Calculated properties

orthorhombic Ag2 Ge1 S3 (Cmc2₁), gap: HSE06, wavelength: 589, thickness: 500 / r²SCAN with independent particles and HSE06's gap, where absorption reaches 1 per μm (remark: by direct transitions alone, 0.19 eV above the indirect gap) / absorption onset (α = 1 μm⁻¹) 1.82 eV
cubic As4 Ba4 Ti1 (P4̄3n), gap: HSE06, wavelength: 589, thickness: 500 / r²SCAN+rVV10 with independent particles and HSE06's gap, where absorption reaches 1 per μm / absorption onset (α = 1 μm⁻¹) 1.64 eV
rhombohedral Nd1 Se2 Tl1 (R3̄m), gap: HSE06, wavelength: 589, thickness: 500 / r²SCAN with independent particles and HSE06's gap, where absorption reaches 1 per μm (remark: by direct transitions alone, 0.83 eV above the indirect gap) / absorption onset (α = 1 μm⁻¹) 2.63 eV
tetragonal Li3 O4 U1 (I4/mmm), gap: HSE06, wavelength: 589, thickness: 500 / r²SCAN with independent particles and HSE06's gap, where absorption reaches 1 per μm (remark: 0.60 eV above the gap) / absorption onset (α = 1 μm⁻¹) 4.26 eV
KYSiS4 (P21), gap: HSE06, wavelength: 589, thickness: 500 / r²SCAN with independent particles and HSE06's gap, where absorption reaches 1 per μm (remark: by direct transitions alone, 0.26 eV above the indirect gap) / absorption onset (α = 1 μm⁻¹) 4.13 eV
tetragonal Ag2 Ba1 Ge1 S4 (I4̄2m), gap: HSE06, wavelength: 589, thickness: 500 / r²SCAN with independent particles and HSE06's gap, where absorption reaches 1 per μm (remark: by direct transitions alone, 1.20 eV above the indirect gap) / absorption onset (α = 1 μm⁻¹) 2.91 eV
pyrochlore Y2Ti2O7 (Fd-3m), gap: HSE06, wavelength: 589, thickness: 500 / r²SCAN with independent particles and HSE06's gap, where absorption reaches 1 per μm / absorption onset (α = 1 μm⁻¹) 4.52 eV
orthorhombic Hf2 O6 Ti1 (Pbcn), gap: HSE06, wavelength: 589, thickness: 500 / r²SCAN with independent particles and HSE06's gap, where absorption reaches 1 per μm (remark: by direct transitions alone, 0.06 eV above the indirect gap) / absorption onset (α = 1 μm⁻¹) 5.18 eV
MgMo2O4 (Fd-3m), gap: HSE06, wavelength: 589, thickness: 500 / r²SCAN+U with independent particles and HSE06's gap, where absorption reaches 1 per μm / absorption onset (α = 1 μm⁻¹) 3.00 eV
orthorhombic Cu2 Mg1 Se4 Si1 (Pmn2₁), gap: HSE06, wavelength: 589, thickness: 500 / r²SCAN+rVV10 with independent particles and HSE06's gap, where absorption reaches 1 per μm / absorption onset (α = 1 μm⁻¹) 2.35 eV
BaSiN2 (Cmce), gap: HSE06, wavelength: 589, thickness: 500 / r²SCAN with independent particles and HSE06's gap, where absorption reaches 1 per μm (remark: by direct transitions alone, 0.34 eV above the indirect gap) / absorption onset (α = 1 μm⁻¹) 4.49 eV
PtGeS (Pca21), gap: HSE06, wavelength: 589, thickness: 500 / r²SCAN with independent particles and HSE06's gap, where absorption reaches 1 per μm (remark: by direct transitions alone, 0.59 eV above the indirect gap) / absorption onset (α = 1 μm⁻¹) 1.96 eV